| Formula | Symmetry | System | Functional | Result |
|---|---|---|---|---|
| α-Al2O3 | R-3c | Mg on Al's site next to Y on Al's site, charge +1, spin 1, about C1 symmetry, nucleus: Al with 6 O at 1.80 to 2.13 Å, 2.13 Å from the atom with the most spin | hybrid DFT (HSE06) | aluminum-27 nuclear quadrupole coupling eQV_zz/h 6.97 MHz; asymmetry parameter of the electric-field-gradient (EFG) tensor 0.32; ∫(ρ↑ − ρ↓) dV over the atom's Voronoi cell -0.013 electrons; site-projected net spin of s character (PAW sphere) -0.003 electrons; p-orbital spin population in the atom's PAW sphere -0.006 electrons; N_d↑ − N_d↓ in the atom's PAW sphere -0.003 electrons |
| aluminium nitride | - | Hg substitutional on Al, charge 0, spin 1/2, about C3v symmetry, nucleus: Al with 4 N at 1.89 to 1.92 Å, 7.17 Å from the atom with the most spin | r2SCAN on HSE06 geometries | aluminum-27 nuclear quadrupole coupling eQV_zz/h 2.62 MHz; ∫(ρ↑ − ρ↓) dV over the atom's Voronoi cell 0.004 electrons |